Simulation summary

With TASK, we obtain for an Ga3≡N• dangling bond near the SiO2/polar GaN interfaces (1.0 Å into the GaN from interface 2, the N face, (000-1), of GaN against SiO2) (remark: one site in one model; shallow levels aren't counted) a thermodynamically stable charge state for EF at the GaN valence band maximum of 0.00 e and a thermodynamically stable charge state at EF = E_CBM in GaN of -1 e.